Calculated properties

We ran PBEsol+DMFT on Fe6PtNi (P4/mmm, no. 123) (P4/mmm configuration, 67% heteroatomic pairs) and found that its calculated band gap is 0.00 eV.
When NbVIr10 (C2/m, no. 12) is calculated with GGA-PBEsol, the calculated band gap is 0.00 eV.